Calculated properties

5-layer stack of BN in Ab Ca Ab Ca Ac stacking, site letters run upward through the stack, cations lowercase and anions uppercase | LDA (remark: not checked against measurements) | valence-band maximum (VBM) vs. vacuum above the slab: -6.134 eV | CBM vs. vacuum (top surface): -1.962 eV
AbA BcB CaC AbA BcB CaC AbA BcB-stacked 8-layer WSe2, site letters run upward through the stack, cations lowercase and anions uppercase | LDA (remark: not checked against measurements) | valence-band maximum (VBM) vs. vacuum above the slab: -5.163 eV | CBM vs. vacuum (top surface): -4.437 eV
4-layer WS2 van der Waals homostructure in AbA-CaC-AcA-CaC registry, site letters run upward through the stack, cations lowercase and anions uppercase | optB86b-vdW (remark: not checked against measurements) | valence-band maximum (VBM) vs. vacuum above the slab: -5.354 eV | CBM vs. vacuum (top surface): -4.216 eV
5-layer stack of MoS2 in AbA BcB CbC BcB AbA stacking, site letters run upward through the stack, cations lowercase and anions uppercase | HSE06 on r²SCAN+rVV10 geometries (remark: not checked against measurements) | Γ-point valence band edge referenced to the upper vacuum level: -5.722 eV | projected weight of the highest-energy valence band state on layer 1 from the bottom: 5 % | projected weight of the highest-energy valence band state on layer 2 from the bottom: 26 % | projected weight of the highest-energy valence band state on layer 3 from the bottom: 37 % | projected weight of the highest-energy valence band state on layer 4 from the bottom: 26 % | projected weight of the highest-energy valence band state on layer 5 from the bottom: 5 %
4-layer stack of H-MoTe2 in AbA BcB AbA BcB stacking, site letters run upward through the stack, cations lowercase and anions uppercase | optB86b-vdW (remark: not checked against measurements) | valence-band maximum (VBM) vs. vacuum above the slab: -4.992 eV | CBM vs. vacuum (top surface): -4.123 eV